GaAl2As3 [P3m1] by SevenNet-0+D3(BJ) (machine-learned potential) → minimum optical phonon frequency ω_min at the Γ point (imaginary modes negative) 63.48 cm⁻¹
MgNiF4 [Cmmm] by PET-OMat-S (machine-learned potential) → minimum optical phonon frequency ω_min at the Γ point (imaginary modes negative) 51.53 cm⁻¹